{"formula": "a-InGaZnO4 (low density, 5.24 g/cc)", "case": "In atom (neighbours O at 2.01, 2.06, 2.13 and 2.13 Å; nearest metal In at 3.17 Å; 2.3 Å from the defect) at an O vacancy (charge +1; the missing O was bonded to 2 In and 1 Zn; nearest metals Zn at 1.9 Å, In at 2.3 Å, In at 2.5 Å, Ga at 3.1 Å and Ga at 3.8 Å)", "xc": "HSE06 on r²SCAN geometries", "remark": "a learned potential made the glass; this form is never the stable one in HSE06", "s-orbital spin population in the atom's PAW sphere [electrons]": 0.015, "l = 1 projected spin population in the atom's PAW augmentation sphere [electrons]": 0.007, "atomic d spin population ρd within the PAW radius [electrons]": 0.005}